Task: estimate the rVV10 result for a sheet of SbAsTe3 (space group C2/m) (1 layer).
Answer: EA 4.38 eV

Q: What does HSE06 give for the cubic HfNH(110) surface (space group F-43m, #216) (7.0 Å film)?
A: The slab thickness between the outermost nuclei is 5.720 angstrom and the shortest interatomic distance d_min is 1.893 angstrom.

Q: What does PBEsol give for F incorporated on the O sublattice (F_O) (site 2 of 2) in orthorhombic Mn₃B₂O₆ (space group Pnnm, #58) (1 in 24) (remark: not the ground state)?
A: The total magnetic moment per cell is 59.07 μ_B and the highest spin magnetic moment among all atomic sites is 4.292 μ_B.

Task: estimate the r2SCAN result for the orthorhombic Lu₂ZrO₅(110) surface (space group Cmcm, #63) (7.6 Å film).
Answer: calculated direct gap E_g,dir 4.128 eV

Q: What does HSE06 give for the monoclinic In₃BiSe(100) surface (space group P2₁/m, #11) (6.5 Å film)?
A: The E_vac − E_F is 4.20 eV.

Task: estimate the HSE06 result for the monoclinic Ca₂Ti₂SnO₈(110) surface (space group C2/m, #12) (5.3 Å film).
Answer: calculated energy band gap 4.89 eV

Task: estimate the HSEsol result for the monoclinic ZrTiN(010) surface (space group C2/m, #12) (6.3 Å film).
Answer: calculated energy band gap 0.00 eV

Q: What does PBEsol give for P incorporated on the Se sublattice (P_Se) in rhombohedral RbPt₂Se₃ (space group R-3m, #166) (1 in 12)?
A: The energy of substitution is 0.67 eV.

Task: estimate the PBEsol result for Mg3SeS2 (space group Pm).
Answer: calculated energy band gap 2.88 eV

Task: estimate the r2SCAN+D3(BJ)-ATM result for the orthorhombic Ti₃B₃N(001) surface (space group Cmcm, #63) (4.5 Å film).
Answer: γ_surf 3.65 J/m²

Q: What does AM05 give for Rh incorporated on the Ta sublattice (Rh_Ta) in orthorhombic lanthanum orthotantalate (LaTaO₄) (space group Cmc2₁, #36) (25% Rh)?
A: The total magnetic moment per cell is 1.999 μ_B and the highest spin magnetic moment among all atomic sites is 0.958 μ_B.

Q: What does PBEsol give for the tetragonal LaAuN(100) surface (space group P4/nmm, #129) (9.1 Å film)?
A: The E_vac − E_F is 3.01 eV.

Q: What does r2SCAN+SOC give for rhombohedral LaPtPdIn (space group R3m, #160)?
A: The volume is 22.3 Å^3/atom.

Task: estimate the PET-OMat-S (machine-learned potential) result for Si incorporated on the C sublattice (Si_C) in orthorhombic BaNCOI (space group Pnma, #62) (1 in 8).
Answer: energy of substitution 0.89 eV

Q: What does r2SCAN give for a neutral O vacancy (next to 2 Fe) in LiSr4Fe3O12 (space group Im-3m) (40-atom cell)?
A: The average DOS within approximately ±0.4 eV of the Fermi level is 0.213 states/eV per atom, the DOS spin polarization near E_F is -0.07 % and the highest spin magnetic moment among all atomic sites is 2.739 μ_B.

Q: What does SCAN give for neutral Mg on the Cu site (Mg_Cu) in cubic MgYNiCu (space group F-43m, #216) (32-atom cell, from the pure elements) (remark: doubtful: it includes the strain energy of another functional's geometry)?
A: The E_form is 0.63 eV.